[r2SCAN on r2SCAN+rVV10 geometries] slab model of the monoclinic Hf0.5Zr0.5O2 (110) surface (P21/c, free-standing, 8 cation layers), Hf and Zr ordered on alternate planes, 3 peroxide-forming O added to each side of the 38 Å² slab cell (remark: not checked against measurements): E_surf (mean of both faces, relative to the crystal and free O2 at 0 K) = 2.27 J/m2, energy above the monoclinic bulk (space group P21/c), with O2 referenced to the free molecule at 0 K = 675.4 meV per cation, ΔE_bulk of the parent phase relative to the m-phase (P21/c) = 0.3 meV per cation, energy to add oxygen from O2 to the adsorbate-free film as peroxide, per added atom (negative if downhill) = 0.548 eV, unsigned vacuum potential jump ΔV_vac between opposite faces = 0.50 eV
[one-shot HSE06 on r2SCAN+rVV10 orbitals and geometries] unsupported (211) nanosheet comprising 2 cationic layers of antipolar Pbca-HfO2, indexed with a = 10.0 Å, b = 5.2 Å, c = 5.0 Å, no adsorbates (remark: not checked against measurements; it may have no barrier to the lower form; only metastable): E_surf (mean of both faces) = 1.24 J/m2, relative energy with the bulk monoclinic (P21/c) phase set to zero = 922.3 meV per cation